Simulation summary

Q: What does PET-OMat-S (machine-learned potential) give for Ti2Mo2C3 in R3m, No. 160 (-1% biaxial strain in the (0001) plane)?
A: The volume per atom is 11 Å^3/atom.